formula & symmetry & system & functional & remark & result \\
\hline
amorphous Al2O3 & - & reaction Al-O + H2 → Al-H + H-O of one molecule with one Al-O bond, at one 1.78 Å bond picked as typical, with the attacked Al bonded to 5 O, and the leaving O to 3 Al at angles of 129° and 136° to the bond, at the transition state & r2SCAN+rVV10 & a learned potential made the glass; other bonds change too; the attacked bond doesn't fully break; a higher saddle may lie on the way & Bader charge on Al at the site of attack 2.51 e; AIM charge on the departing oxygen atom -1.52 e; QTAIM charge of the molecule's attacking H atom -0.74 e; q_Bader(transferred H) 0.61 e \\
layered hexagonal AlN alloyed with Zn and Hf (12.5% and 12.5% of the cation sublattice, respectively), flat layers imposed & - & zero stress, one Al36Zn6Hf6N48 special quasirandom structure (SQS) & PBEsol & not checked against measurements & energy relative to the wurtzite phase 134.0 meV per formula unit \\
titanium trialuminide & #139 & Mo solute, chemical potentials bounded by the elemental phases or spontaneous vacancy formation, competing compounds not considered & r2SCAN & this method missed its lab check; this route is in doubt & activation energy for Al-vacancy-mediated diffusion at equilibrium under Ti-rich conditions, referenced to the most stable site 3.25 eV; equilibrium activation energy Q for diffusion via Al vacancies in the Al-rich limit, measured from its lowest-energy site 6.15 eV \\
amorphous SiO2 with 4.1 OH/nm² & - & full inhibitor layer of hexafluoroacetylacetone (enol) (bound by Hhfac + OH* → C5HO2F6* + H2O), 1.45 nm² supercell, coverage of 2.8 molecules/nm² & r2SCAN+rVV10 & one patch of a glass that a learned potential made; the full layer is unfavourable at 200 °C and 100 Pa; the slab has a lower form; this layer may not form & largest opening diameter after removal of the most weakly bound molecule 3.8 Å; van der Waals surface coverage 0.89; maximum pinhole diameter 2.5 Å; average adsorbate height above the surface (to the top atom of each molecule) 4.3 Å \\
bare monoclinic ZrO2(-111) & - & ligand transfer O* + NbCl5 → O-NbCl4* + Cl*, which hands Cl to a top Zr atom (originally bonded to 6 O), 1.33 nm² cell & r2SCAN+rVV10 & not checked against measurements; a higher saddle may lie on the way & energy barrier from the adsorbed state 0.39 eV; ETS relative to the separated reactants -2.97 eV; activation barrier in the reverse direction 0.67 eV \\
SrF2(111) slab & - & reaction Sr* + F* + H2(g) → SrH* + HF(g) at a top Sr atom (originally bonded to 7 F), A = 1.29 nm² per surface cell & ωB97M-V//r2SCAN+rVV10 & not checked against measurements & reaction energy of ligand uptake 2.39 eV \\
chlorine-passivated Si(100)-2×1 surface with a single Cl on every dimer atom & - & surface Si atom (bonded to 3 Si, and to C of the adsorbate; 1.9 Å below the adsorbate-free surface's top heavy atom) beside reacted GaEt3 (split into C4H10ClGa (with Cl from the slab, with no bond to the surface) and C2H5 (on Si)), surface coverage 0.85 nm⁻² & PBEsol ΔSCF on r2SCAN+rVV10 geometries & its lab check passed, but had no case like this; other products may be lower & silicon 2p3/2 ionisation energy referred to the adsorbate-free surface's vacuum level after calibration against a single measured line 105.01 eV; Si 2p3/2 CLS relative to the substrate component 0.00 eV \\
W(110) (clean surface) & - & reaction Hf(NMe2)4 → C8H23HfN4* + H* (by C-H scission; Hf(NMe2)4 = tetrakis(dimethylamido)hafnium) at a full inhibitor layer of butyl(dimethylamino)dimethylsilane (bound by SiMe2(nBu)(NMe2) → SiC8H20N* + ½ H2; 2.0 per nm²), slab cell with a surface area of 1.48 nm² & rev-vdW-DF2//r2SCAN+rVV10 & not checked against measurements; an unconfirmed saddle; the inhibitors move aside, over an unknown barrier & apparent activation energy relative to the separated reactants 0.80 eV; reaction barrier from the adsorbed state 1.61 eV; transition-state energy difference between the inhibited and uninhibited surfaces (inhibited − uninhibited, each at its best site) 3.84 eV \\